When InSb₂Se (P2₁/m) is calculated with r2SCAN+rVV10, the worst-axis resistivity scaling figure of merit ρ0 × λ is 246 ×10⁻¹⁶ Ω m².
When Ni₃SnSe₂S₂ (C2) is calculated with r²SCAN, the average Bader charge of Ni is 0.53 e, the average Bader charge of Sn is 1.25 e, the average Bader charge of Se is -0.59 e and the average Bader charge of S is -0.82 e.
We ran r²SCAN on FrK₄F₅ (C2/m) and found that its effective mass of holes in the b direction is 18 mₑ.
When CoHfF₆ (R3̄m) is calculated with r2SCAN+U, the average electron effective mass is 22.00 mₑ.
We ran r²SCAN on Sr7Ag2Al6F34 (C2/m) and found that its mean atomic volume is 12.8 Å³/atom.
We ran r²SCAN on V₄W₂Al₃C₃ (C2/c) and found that its C 2p orbital occupancy per atom is 3.2 and its centroid of the occupied C 2p PDOS (EF = 0) is -5.35 eV.
When AlMo₄Se₈ (F4̄3m) is calculated with r²SCAN, the hull distance is 8 meV/atom, the cohesive energy Ec is 4.31 eV per atom and the density is 6.43 g/cc.
When SrAg₄Ga (Cmmm) is calculated with r²SCAN, the 44 component of the elastic stiffness tensor in Voigt notation is 23.5 GPa, the 55 component of the elastic stiffness tensor in Voigt notation is 30.2 GPa and the 66 component of the elastic stiffness tensor in Voigt notation is 22.5 GPa.
When RbIrS2 (R-3m) is calculated with r²SCAN, the me* in the ab plane is 0.36 mₑ and the effective mass of electrons along the crystallographic c axis is 0.69 mₑ.
We ran r²SCAN on ZrNiRhPt (Pmmm) and found that its net magnetization is 0.12 T and its P(EF) is -66 %.
We ran HSE on CrO(PO₄) (P1̄) and found that its calculated smallest direct gap is 1.93 eV.
We ran r²SCAN on Ag₁₂InAl₃ (P4/mmm) and found that its interband ε2 at 3 eV is 6.5 and its interband ε2 at 5 eV is 4.0.